| Compound | Space group | Case | Method | Remark | S at carrier concentration 1e+18 cm⁻³ and T = 300 K [μV/K] | S at carrier concentration 1e+19 cm⁻³ and T = 300 K [μV/K] | S at carrier concentration 1e+20 cm⁻³ and T = 300 K [μV/K] | S at carrier concentration 1e+21 cm⁻³ and T = 300 K [μV/K] |
|---|---|---|---|---|---|---|---|---|
| KYHP$_{3}$O$_{10}$ | P$\bar{1}$, No. 2 | positive charge carriers (holes) | HSE06 + spin-orbit coupling | The holes are so heavy that they may hop rather than move in bands, which the calculation assumes | 685 | 487 | 290 | 103 |